Simulation summary

| Compound | Space group | Method | Atomic volume [Å^3/atom] |
|---|---|---|---|
| B₆Mg₂NaSc₂ | P6̄m2 | r²SCAN | 13 |